Calculated properties

compound	symmetry	system	functional	remark	result
(001) Ba₂PdO₃ surface	Immm	O-terminated, with Ba beneath, from the bulk band edges	HSE06	-	CBM depth below vacuum 1.58 eV
wurtzite GaN	-	Ge(Ga)–Ge(Ga) complex	HSE06	-	binding energy (Ge(Ga)⁺ + Ge(Ga)⁺ → (Ge(Ga)-Ge(Ga))²⁺, > 0 is attractive) -0.51 eV
zinc-blende CdTe	F-43m	interstitial O diffusion, q = -2	HSE06	The lowest form's or the saddle's largest moves, in the smaller cell and then in HSE06, add up to over 0.8 Å, so HSE06's value is less sure	Em (3D) 1.57 eV
(100) ordered In₀.₂₅Al₀.₇₅P surface	P-43m	terminated by a half-occupied layer of InAl, with 2 P beneath	r2SCAN	-	out-of-plane displacement of outer indium atoms (positive away from the slab centre) 0.99 angstrom; out-of-plane displacement of outer aluminum atoms (positive away from the slab centre) -2.06 angstrom
ZrOS	P213	(210) surface, ending in O over O and S	r2SCAN	-	calculated Eg(surface) 2.47 eV
ordered LiTa₀.₁₂₅Nb₀.₈₇₅O₃	R3	V(Li), Wyckoff position 3a (0, 0, 0)	r2SCAN with HSE06 band edges	-	unpaired electron count at charge +2 1; unpaired electron count at charge +1 0.00; unpaired electron count at charge -1 0.00
VSe	P63/mmc	(10-10) surface, ending in Se over 2 V	r2SCAN	-	energy of occupied surface states above the valence band maximum 0.14 eV; onset of empty surface states below the bulk CB edge 0.19 eV; direction-averaged surface stress (tensile positive) 0.8 N/m
L12 TiAl₃	-	dilute solid solution of tin	r2SCAN	it replaces Al	solution energy E_sol at solute saturation 1.12 eV; volume change of the host lattice 7.9 Å³ per solute atom
Co₂Mn₀.₇₅Zr₀.₂₅Sn	Fm-3m	random mixed crystal	r2SCAN	-	average Co–Mn nearest-neighbor distance 2.60 angstrom; average Co–Zr nearest-neighbor distance 2.64 angstrom
C12H8Hg2I4N6	P-1	(111) surface, ending in I (out of C2N2I) over I, Hg, 2 H, H, C2N2 (out of C2N2I) and CN	r2SCAN+rVV10	-	out-of-plane displacement of outer iodine atoms (positive away from the slab centre) 0.03 angstrom
MgZn₂S₃	Imm2	Zn(S), Wyck. 4d, x/a = 0, y/b = 0.17, z/c = 0.26	r2SCAN with HSE06 band edges	further charges may be stable	E(2+/+) - E_VBM 1.81 eV; E_CBM - E(2+/+) 1.88 eV; E(+/0) - E_VBM 2.10 eV; E_CBM - E(+/0) 1.59 eV; E(0/-) - E_VBM 3.20 eV; E_CBM - E(0/-) 0.50 eV
(111) B2 FeRh surface	Pm-3m	terminated by a half-occupied layer of Fe, with Rh beneath	r2SCAN	-	specific surface energy 2.44 J/m²